DFT results

Task: estimate the PBEsol on HSE06 geometries result for a Si vacancy (charge -1; spin moment 1 μB; 3.4 Å into the Si0.75Ge0.25 from the interface; nearest its centre are Si at 0.3 Å, Si at 2.1 Å and Si at 2.4 Å) in a stack of SiO$_{2}$/Si$_{0.75}$Ge$_{0.25}$(001) stack with the Si$_{0.75}$Ge$_{0.25}$ coherently strained to silicon (remark: atoms' shifts narrowly missed their lab check; one small model of the interface; the alloy is an ordered stand-in; atoms move off their sites; a bond of the stack has broken; the defect has rebonded away from its first site).
Answer: initial-state Si 2p binding-energy shift caused by the defect (one atom 0.3 Å from the defect's centre) -0.01 eV, initial-state Si 2p binding-energy shift caused by the defect (one atom 2.1 Å from the defect's centre) -0.04 eV, initial-state Si 2p binding-energy shift caused by the defect (one atom 2.4 Å from the defect's centre) -0.43 eV, initial-state Ge 2p binding-energy shift caused by the defect (one atom 2.4 Å from the defect's centre) -0.35 eV, initial-state Si 2p binding-energy shift caused by the defect (one atom 2.8 Å from the defect's centre) 0.35 eV and initial-state Si 2p binding-energy shift caused by the defect (one atom 3.6 Å from the defect's centre) -0.59 eV

Q: What does PBEsol on HSE06 geometries give for interstitial C (charge +1; spin moment 1 μB; 0.9 Å into the 4H-SiC from the interface; nearest its centre are C at 0.0 Å, C at 1.5 Å and C at 1.5 Å) in a stack of SiO$_{2}$/4H-SiC(1$\bar{1}$00) (remark: atoms' shifts narrowly missed their lab check; one small model of the interface; includes a wider rearrangement of the stack; atoms move off their sites)?
A: The initial-state Si 2p binding-energy shift caused by the defect (one atom 3.1 Å from the defect's centre, the higher in value of 2 sorts there) is 0.84 eV, the initial-state C 1s binding-energy shift caused by the defect (one atom 3.2 Å from the defect's centre, the lower in value of 2 sorts there) is 0.26 eV and the initial-state C 1s binding-energy shift caused by the defect (one atom 3.2 Å from the defect's centre, the higher in value of 2 sorts there) is 0.53 eV.

Task: estimate the PBEsol on HSE06 geometries result for an O vacancy with added H and F (charge +2; 0.9 Å into the amorphous InGaZnO4 from the interface; nearest its centre are F at 1.1 Å, Si at 1.7 Å and O at 1.9 Å) in a stack of a-SiO$_{2}$ on a-InGaZnO$_{4}$ (model 2) (remark: atoms' shifts narrowly missed their lab check; one small model of the interface).
Answer: initial-state Si 2p binding-energy shift caused by the defect (one atom 1.7 Å from the defect's centre) 1.37 eV, initial-state O 1s binding-energy shift caused by the defect (one atom 1.9 Å from the defect's centre) 1.13 eV, initial-state O 1s binding-energy shift caused by the defect (one atom 2.6 Å from the defect's centre) 0.84 eV, initial-state In 3d binding-energy shift caused by the defect (one atom 2.6 Å from the defect's centre) 0.78 eV, initial-state O 1s binding-energy shift caused by the defect (one atom 3.0 Å from the defect's centre) 2.10 eV and initial-state O 1s binding-energy shift caused by the defect (one atom 3.1 Å from the defect's centre, the 3rd highest in value of 3 sorts there) 0.44 eV

Q: What does PBEsol on HSE06 geometries give for an O vacancy with added H (charge 0; spin moment 1 μB; 0.3 Å into the amorphous Si4O5N2 from the interface; nearest its centre are H at 0.3 Å, Si at 1.5 Å and Si at 2.1 Å) in a stack of Si$_{4}$O$_{5}$N$_{2}$/Si(001) (remark: atoms' shifts narrowly missed their lab check; one small model of the interface)?
A: The initial-state Si 2p binding-energy shift caused by the defect (one atom 3.8 Å from the defect's centre) is 0.01 eV, the initial-state Si 2p binding-energy shift caused by the defect (mean over 2 atoms 3.9 Å from the defect's centre) is 0.01 eV and the initial-state O 1s binding-energy shift caused by the defect (one atom 4.0 Å from the defect's centre) is 0.04 eV.

Q: What does PBEsol on HSE06 geometries give for a Si dangling bond (backed by three N) (charge +1; 4.9 Å into the amorphous Si3N4 from the interface at the N face (000-1) of Al0.25Ga0.75N; nearest its centre are Si at 0.0 Å, N at 1.6 Å and N at 1.6 Å) in a stack of polar-oriented Al$_{0.25}$Ga$_{0.75}$N with Si$_{3}$N$_{4}$ overlayers (remark: atoms' shifts narrowly missed their lab check; one small model of the interface)?
A: The initial-state Si 2p binding-energy shift caused by the defect (one atom 0.0 Å from the defect's centre) is 1.69 eV, the initial-state N 1s binding-energy shift caused by the defect (one atom 1.6 Å from the defect's centre, the lower in value of 2 sorts there) is 1.08 eV, the initial-state N 1s binding-energy shift caused by the defect (one atom 1.6 Å from the defect's centre, the higher in value of 2 sorts there) is 1.20 eV, the initial-state N 1s binding-energy shift caused by the defect (one atom 1.7 Å from the defect's centre) is 1.16 eV, the initial-state Si 2p binding-energy shift caused by the defect (one atom 2.5 Å from the defect's centre) is 0.80 eV and the initial-state Si 2p binding-energy shift caused by the defect (one atom 2.7 Å from the defect's centre) is 0.53 eV.